PBE0 gives CdTeMoO6 in P-42_1m (+2% [110] uniaxial strain) a calculated direct band gap of 5.158 eV. When unstrained CdTeMoO6 (tetragonal, P-421m) is measured, the band gap is 3.59 eV.